DFT results

Calculations on an yttrium atom occupying an aluminum lattice site in 2H-aluminium nitride (charge +1, spin 1/2, about Cs symmetry, nucleus: Al with 4 N at 1.85 to 1.96 Å, 1.96 Å from the atom with the most spin) with r2SCAN on HSE06 geometries (remark: the isotropic part lacks core polarization) yield an isotropic component of the aluminum-27 hyperfine interaction of -18.8 MHz and a ²⁷Al anisotropic hyperfine constant b (A∥ = a + 2b) of 0.65 MHz.

With DD-PBE0 on HSE06 geometries, we obtain for Si on Al's site next to Si on Al's site in theta-Al2O3 in C2/m (charge +1, spin 1/2, on the Al site with 4 O at a mean 1.77 Å and the Al site with 4 O at a mean 1.77 Å, about Cs symmetry, nucleus: Al with 6 O at 1.86 to 2.00 Å, 3.31 Å from the atom with the most spin) (remark: this charge is never the stable one; the isotropic part lacks core polarization) an isotropic component of the aluminum-27 hyperfine interaction of 68.4 MHz and a ²⁷Al anisotropic hyperfine constant b (A∥ = a + 2b) of 4.07 MHz.